{"formula": "tetragonal LiLaIn6", "sg": "P4/mmm, #123", "xc": "r2SCAN", "theoretical band gap [eV]": 0.00}